We ran DFT-PBE on V_Zr× in orthorhombic ordered Zr₀.₅Ti₀.₅Si₂ [F222, #22] (36-site supercell, all Δμ = 0 relative to the elemental phases) and found that its E_form is 3.85 eV.
When a neutral As vacancy in zinc-blende GaAs [F-43m] (32-atom cell, As-rich) is calculated with PET-OMat-S (machine-learned potential), the E_form is 3.00 eV.